DFT results

When a single Co adatom at a square-microfacet (A-type) step on the Ir(111) surface is calculated with transition-state theory on RPBE with r²SCAN+rVV10's prefactor (remark: the same calculation in r2SCAN+rVV10 missed its lab check on barriers), the hop frequency per pathway for crossing the descending step at 25 °C is 1.3e+07 s⁻¹, the hop frequency per pathway for crossing the descending step at 100 °C is 1.5e+08 s⁻¹, the hop frequency per pathway for crossing the descending step at 250 °C is 2.4e+09 s⁻¹ and the hop frequency per pathway for crossing the descending step at 400 °C is 1.1e+10 s⁻¹.
We ran transition-state theory on PBEsol on Zn/Ta(110), single adatom at a close-packed step (remark: the same calculation in r2SCAN+rVV10 missed its lab check on barriers) and found that its hop frequency per pathway for crossing the descending step at 25 °C is 320000 s⁻¹, its hop frequency per pathway for crossing the descending step at 100 °C is 7.1e+06 s⁻¹, its hop frequency per pathway for crossing the descending step at 250 °C is 2.4e+08 s⁻¹ and its hop frequency per pathway for crossing the descending step at 400 °C is 1.7e+09 s⁻¹.
We ran transition-state theory on RPBE with PBEsol's prefactor on a single Sn adatom at a square-microfacet (A-type) step on the Hf(0001) surface (remark: the same calculation in r2SCAN+rVV10 missed its lab check on barriers; the slab's magnetism may be an artefact) and found that its hop frequency per pathway for crossing the descending step at 25 °C is 0.00019 s⁻¹, its hop frequency per pathway for crossing the descending step at 100 °C is 0.30 s⁻¹, its hop frequency per pathway for crossing the descending step at 250 °C is 1400 s⁻¹ and its hop frequency per pathway for crossing the descending step at 400 °C is 140000 s⁻¹.
When isolated Bi(ads) at step B (triangular microfacet) of Cu(111) is calculated with transition-state theory on PBEsol with r²SCAN+rVV10's prefactor (remark: the same calculation in r2SCAN+rVV10 missed its lab check on barriers), the hop frequency per pathway for crossing the descending step at 25 °C is 7.8 s⁻¹, the hop frequency per pathway for crossing the descending step at 100 °C is 1200 s⁻¹, the hop frequency per pathway for crossing the descending step at 250 °C is 390000 s⁻¹ and the hop frequency per pathway for crossing the descending step at 400 °C is 9.4e+06 s⁻¹.